DFT results

compound	space group	case	theory	remark	result
ScMoC2	R-3m	-	r2SCAN	-	formation energy from the elements -0.44 eV/atom
AlV3O6F2	Pmma, no. 51	-	r²SCAN+U	the magnetic order is undecided	maximum local moment m_max 1.43 Bohr magnetons; μ0M 0.39 T; energy of the lowest non-ferromagnetic order relative to the ferromagnetic state 0.0 meV per magnetic atom
Cu4Mn13Al11Te32	P-4, no. 81	-	r²SCAN+rVV10	-	B0 40 GPa
AlGe8Sb	Pmn21, no. 31	-	HSE06	-	computed Eg^dir 0.69 eV
monoclinic zinc diarsenide(110) slab	-	-	r2SCAN	-	surface energy per unit area 0.45 J/m²
AgMgBeAlTe4	I-4, no. 82	temperature: 300, carriers: holes, doping: 19	r²SCAN's bands with HSE06's correction to the gap (with spin-orbit coupling)	-	bandgap calculated with spin–orbit coupling (SOC) 2.63 eV
Li2Ag3	I4/mmm, no. 139	-	r2SCAN	-	atomic volume 15.9 A^3/atom
Be2PdO3(201) slab	P42/mmc, no. 131	-	r2SCAN	-	surface energy per unit area 1.38 J/m²
SiPS	Pnma, no. 62	temperature: 300	Boltzmann equation in PET-MAD, on a structure that the potential relaxed and DFT didn't	-	Tr(κL)/3 at room temperature (BTE, ML interatomic potential) 17.27 W/m·K; lattice thermal conductivity (LTC) along the highest-LTC direction, MLFF-based BTE, 300 K 37.99 W/m·K; κL along the lowest-κ direction at room temperature (MLIP, BTE) 4.84 W/m·K; ratio of largest to smallest principal lattice thermal conductivity at room temperature from the phonon Boltzmann equation with a machine-learnt potential 7.85; average isotopically pure lattice thermal conductivity at room temperature (BTE, machine-learning potential) 17.58 W/m·K; average phonon broadening relative to mode frequency at room temperature from the BTE with a machine-learning force field 0.55 %
ScSbS3(001) slab	Pnma, no. 62	-	r²SCAN+D4	-	surface energy per unit area 0.21 J/m²
Li2CuTiO4	C2/m	-	derived from displacements and Berry phases for the dielectric response (r²SCAN+U)	-	wavenumber of the lowest infrared-active vibration 108 1/cm
nickel monophosphide	P63/mmc, no. 194	-	r2SCAN	-	majority-minus-minority spin polarisation of the current 0.00 %; ħω_p (minimum over directions) 6.32 eV; max. eigenvalue of the ωp tensor 7.18 eV; ρ × λ 9.1 10⁻¹⁶ Ω m²; best-axis ρλ product 7.8 10⁻¹⁶ Ω m²; ρλ figure of merit along the least favorable axis 10.0 10⁻¹⁶ Ω m²
NaNi3O6	C2/m	-	r²SCAN+U	-	atomic volume 11.5 A^3/atom
defect chalcopyrite cadmium thioaluminate	-	-	r²SCAN+rVV10	-	electron effective mass for density of states calculations 0.30 m_0; m*_DOS,h 9.26 m_0; smallest splitting between the lowest and next conduction bands near the conduction band minimum 0.43 eV; minimum directional electron effective mass 0.27 m_0; effective electron mass mn* in the direction of largest mass 0.43 m_0; energy of the lowest opposite-spin conduction state above the conduction band minimum 0.00 eV
SrIn2AsP	P21/m, no. 11	-	r²SCAN+rVV10	-	formation energy from the elements -0.75 eV/atom
La5AsS4	I4/mmm, no. 139	-	isotropic Eliashberg theory in r²SCAN	-	isotropic Eliashberg Tc (r2SCAN, SOC-corrected where applicable) 0.0 K